Simulation summary

Task: estimate the r2SCAN+rVV10 result for SiCl4 adsorbed on amorphous HfO2 with 6.7 OH per nm² (coverage 0.84 per nm², intact) (remark: one small patch, and a learned potential made the glass; at best metastable, as a reacted form is lower in r2SCAN+rVV10).
Answer: shortest bond from adsorbate Cl to surface Hf 2.67 Å, shortest bond from adsorbate Si to surface O 1.78 Å, shortest hydrogen bond (O-H···Cl, from the surface's H to the acceptor) 2.17 Å and largest change in Si-Cl bond length on adsorption 0.298 Å